Computed values

We ran r²SCAN on monoclinic K2LiBO3 (C2, #5) and found that its second-order elastic constant C44 is 12.0 GPa, its second-order elastic constant C55 is 24.3 GPa, its second-order elastic constant C66 is 33.3 GPa, its second-order elastic constant C15 is -12.2 GPa, its second-order elastic constant C25 is -3.3 GPa and its second-order elastic constant C35 is -7.1 GPa.
We ran r²SCAN on monoclinic Ti4RhPt3 (Pm, #6) and found that its second-order elastic constant C11 is 292 GPa, its second-order elastic constant C12 is 168 GPa, its second-order elastic constant C13 is 147 GPa, its second-order elastic constant C22 is 335 GPa, its second-order elastic constant C23 is 154 GPa and its second-order elastic constant C33 is 177 GPa.
When GaTeSe2 (P1) is calculated with r2SCAN+rVV10, the second-order elastic constant C24 is -2.6 GPa, the second-order elastic constant C25 is -2.6 GPa, the second-order elastic constant C26 is 5.8 GPa, the second-order elastic constant C34 is -3.0 GPa, the second-order elastic constant C35 is 3.6 GPa and the second-order elastic constant C36 is 1.3 GPa.
We ran r²SCAN on monoclinic Sr2Ni2In3 (C2/m, #12) and found that its second-order elastic constant C44 is 45.0 GPa, its second-order elastic constant C55 is 26.5 GPa, its second-order elastic constant C66 is 25.7 GPa, its second-order elastic constant C15 is -2.3 GPa, its second-order elastic constant C25 is 4.4 GPa and its second-order elastic constant C35 is 12.3 GPa.
When monoclinic Ba6Y2Co4O15 (P2/c, #13) is calculated with r2SCAN+U, the second-order elastic constant C46 is 2.9 GPa.
We ran r2SCAN+U on monoclinic Ca2CoF6 (P2_1/c, #14) and found that its second-order elastic constant C44 is 25.9 GPa, its second-order elastic constant C55 is 20.9 GPa, its second-order elastic constant C66 is 38.9 GPa, its second-order elastic constant C15 is -10.4 GPa, its second-order elastic constant C25 is 3.0 GPa and its second-order elastic constant C35 is -1.6 GPa.
We ran r2SCAN+rVV10 on rhombohedral NiAlTe (R3m, #160) and found that its second-order elastic constant C11 is 163 GPa, its second-order elastic constant C12 is 52.3 GPa, its second-order elastic constant C13 is 11.3 GPa, its second-order elastic constant C33 is 50.2 GPa, its second-order elastic constant C44 is 11.7 GPa and its second-order elastic constant C14 is 2.4 GPa.
When triclinic Nd2W2O7(TeO3)2 (P-1, #2) is calculated with r²SCAN, the second-order elastic constant C24 is -6.6 GPa, the second-order elastic constant C25 is 3.0 GPa, the second-order elastic constant C26 is -1.0 GPa, the second-order elastic constant C34 is 6.6 GPa, the second-order elastic constant C35 is -1.2 GPa and the second-order elastic constant C36 is -1.9 GPa.
We ran r²SCAN on hexagonal HfNbCAs (P6_3mc, #186) and found that its second-order elastic constant C11 is 337 GPa, its second-order elastic constant C12 is 106 GPa, its second-order elastic constant C13 is 136 GPa, its second-order elastic constant C33 is 369 GPa and its second-order elastic constant C44 is 174 GPa.
When monoclinic HgBeS2 (Cm, #8) is calculated with r²SCAN, the second-order elastic constant C11 is 132 GPa, the second-order elastic constant C12 is 34.8 GPa, the second-order elastic constant C13 is 53.5 GPa, the second-order elastic constant C22 is 113 GPa, the second-order elastic constant C23 is 57.9 GPa and the second-order elastic constant C33 is 137 GPa.
We ran r2SCAN+U on monoclinic BaVAs2O8 (P2_1/c, #14) and found that its second-order elastic constant C46 is -8.2 GPa.
We ran r2SCAN+U on rhombohedral K6Na2MnW6O24·12H2O (R-3m, #166) and found that its second-order elastic constant C11 is 60.2 GPa, its second-order elastic constant C12 is 34.4 GPa, its second-order elastic constant C13 is 24.4 GPa, its second-order elastic constant C33 is 48.6 GPa, its second-order elastic constant C44 is 10.6 GPa and its second-order elastic constant C14 is 2.4 GPa.